Simulation summary

Q: What does DFT (r2SCAN) give for an O atom (bonded to 2 Ga and 1 Zn; 2.37 Å from the defect) at an O vacancy (charge +2; the missing O was bonded to 4 Zn; nearest metals Zn at 2.2 Å, Zn at 2.6 Å, Zn at 2.8 Å, Ga at 3.1 Å and Zn at 3.3 Å) in amorphous GaZnO_x (Ga/Zn = 1/2) (remark: such values missed their lab check; a learned potential made the glass; includes a lasting rearrangement of the glass)?
A: The electric quadrupole coupling constant C_Q of the O-17 nucleus is 4.46 MHz and the EFG asymmetry parameter η is 0.48.

Q: What does HSE06 on r²SCAN geometries give for an O atom (bonded to 2 In and 2 Ga; 3.14 Å from the defect) at an O vacancy (charge +2; the missing O was bonded to 1 In, 1 Ga and 1 Zn; nearest metals In at 2.1 Å, Ga at 2.1 Å, Zn at 2.4 Å, In at 3.2 Å and Ga at 3.3 Å) in amorphous In-Ga-Zn oxide (In:Ga:Zn = 3:1:1) (remark: such values missed their lab check; a learned potential made the glass)?
A: The electric quadrupole coupling constant C_Q of the O-17 nucleus is -2.09 MHz.